Crystal  Symmetry  Method  Antimony mean force constant ⟨F⟩ calculated with PBEsol [N/m]
tetragonal AuNdSb₂  P4/nmm  PBEsol, harmonic  92
trigonal NdLi₃Sb₂  P3̄m1  PBEsol, harmonic  90
hexagonal PtPrSb  P6₃mc  PBEsol, harmonic  158